| Compound | Space group | Method | Result |
|---|---|---|---|
| YZrSb₂ | R3̄m, No. 166 | r²SCAN+rVV10 | Y 4d partial density of states at the Fermi level per eV per Y atom 0.42; Zr 4d partial density of states at the Fermi level per eV per Zr atom 1.41; Sb 5s partial density of states at the Fermi level per eV per Sb atom 0.008; Sb 5p partial density of states at the Fermi level per eV per Sb atom 0.13 |
| Co₂Ni₃As₂ | Ibam, No. 72 | DFT (r2SCAN) | density of states at the Fermi level 0.54 per eV per atom |
| AmI2 | P21/c | hybrid DFT (HSE06) | calculated VBM–CBM gap 2.37 eV |
| C₂₈H₂₆CuN₄O₁₀ | P1̄, No. 2 | r²SCAN+rVV10 | electron m* at 3° relative to [110] 36 m_0 |
| SrY₂Ag | P4mm, No. 99 | DFT (r2SCAN) | shear modulus 20.1 GPa; Young's modulus 50.6 GPa; transverse contraction ratio 0.26; crystal density 4.76 g/cm³; bulk modulus under hydrostatic loading 35.1 GPa; universal anisotropy 0.17 |
| Ca₂PtGe | Amm2, No. 38 | DFT (r2SCAN) | average Bader volume of Ca 15.3 Å^3; average Bader volume of Pt 37.0 Å^3; average Bader volume of Ge 31.8 Å^3 |
| C₂₄H₃₆N₂O₆S₂ | P1̄, No. 2 | r²SCAN+rVV10 | me* (DOS) 12 m_0; effective DOS Nc (T = 300 K) 1e+21 cm⁻³; splitting between the lowest and second-lowest conduction bands 1.14 eV; hole effective mass 17 m_0; valence-band density-of-states effective mass 9.5 m_0; effective density of states for holes at T = 300 K 7.3e+20 cm⁻³ |
| LuFe₂B₂ | I4/mmm, No. 139 | DFT (r2SCAN) | elastic stiffness C11 280 GPa; elastic stiffness C12 236 GPa; elastic stiffness C13 97.9 GPa; elastic stiffness C33 336 GPa; elastic stiffness C44 148 GPa; elastic stiffness C66 206 GPa |
| Ta₆MnGa₂ | P6̄2m, No. 189 | DFT (r2SCAN) | bulk modulus 208 GPa |
| MoSi | Pnma | DFT (r2SCAN) | 450 nm reflectance 45 %; 550 nm reflectance 49 %; 633 nm reflectance 54 %; 650 nm reflectance 55 % |
| CuCm₂(SO₄)₂(TeO₃)₂ | P1̄, No. 2 | r²SCAN+U | absolute local spin moment on Cu including SOC 0.72 μ_B; Cm spin moment magnitude (with SOC) 6.27 μ_B |
| EuPd(IO₃)₄ | P1, No. 1 | DFT (r2SCAN) | density of states at the Fermi level 0.41 per eV per atom |